Calculated properties

VPt4SSe9 (P3m1, trigonal), neutral Pt vacancy (Vac_Pt) (site 2 of 4), cell size N_atoms = 45 / PBEsol+DMFT / largest lasting moment of a d shell in the paramagnet: 1.952 μB / largest instantaneous moment of a d shell: 2.438 μB
K2VBr6, (111) film, about 12 Å thick (on the ordered crystal's own axes), with Rb for the outermost K / PBEsol+DMFT / largest lasting moment of a d shell in the paramagnet: 1.111 μB / largest instantaneous moment of a d shell: 1.747 μB
Fe4MnSi7 (I4/mmm, tetragonal), intermediate defect pair / PBEsol+DMFT / largest lasting moment of a d shell in the paramagnet: 3.308 μB / largest instantaneous moment of a d shell: 3.509 μB
rock-salt ZnO (Fm-3m), V substituting for Zn, 3.7% V / PBEsol+DMFT / largest lasting moment of a d shell in the paramagnet: 2.939 μB / largest instantaneous moment of a d shell: 3.017 μB